| crystal | symmetry | case | theory | remark | result |
|---|---|---|---|---|---|
| YGe2TaO8 | I-4m2, #119 | +4.5% uniaxial strain along [001], other dimensions held | DFT (PBEsol) | doubtful | direction-averaged hole mass mh (harmonic mean) 1.176 m_0 |
| Fe6GaMg | P4/mmm | - | r2SCAN meta-GGA | - | formation energy per atom 0.0 eV/atom |
| calcium oxide | - | +2.4% uniaxial strain along [110], other dimensions held | HSE06 hybrid DFT | - | average nearest-neighbor distance 2.399 Å; shortest Ca nearest-neighbour distance 2.399 Å; longest Ca–neighbour distance in the first coordination sphere 2.428 Å |
| GeSeTe | - | sheet, -0.5% biaxial strain in its plane | HSE12s | - | theoretical band gap 0.0 eV |